Calculated properties

ScAlO3 [R3c, #161] by MACE-MPA-0 (machine-learned potential) → Voigt–Reuss–Hill shear modulus 102.8 GPa, Young's modulus E in the Hill approximation 259.0 GPa, highest Gamma-point phonon wavenumber of the calculated cell 693.8 1/cm, ΔH_mix relative to Sc2O3 (R-3c) and Al2O3 (R-3c) 28.95 meV per atom, Voigt-Reuss-Hill Poisson ratio ν_VRH 0.260, longitudinal wave speed cL in a polycrystal 8.927 km/s; vs experiment: ScAlO3 (perovskite, Pnma): shear modulus = 140 GPa (isotropic aggregate value), longitudinal speed of sound = 10.08 km/s (isotropic aggregate)
Ga2AlInO6 [R3] by LAK (remark: doubtful: it includes the strain energy of another functional's geometry) → ΔH_mix relative to GaAlO3 (R32) and GaInO3 (R32) 7.445 meV per atom